Calculated properties

formula & symmetry & system & method & remark & result \\
\hline
BiLu3O3 & C2/m & Sb on the Bi site, 1 out of 4 & r2SCAN & - & theoretical widest gap near the Fermi level 0.380 eV; theoretical gap between filled and empty levels 0.380 eV \\
MoTiW2Te8 & P-6m2 & neutral W vacancy defect, supercell size: 36 atoms & rVV10 & - & density of states within about 0.4 eV of the Fermi level 0.572 states/eV per atom \\
Pd8MgCa3 & Cm & neutral Mg antisite on the Pd site (site 3 of 4), 36-atom cell, μi = μi(pure element) & HSE06 & doubtful: it includes the strain energy of another functional's geometry & formation energy -0.38 eV \\
Cd3Zn3S4Se2 & Cm & - & GW (G₀W₀@PBE) & - & theoretical band gap 1.82 eV \\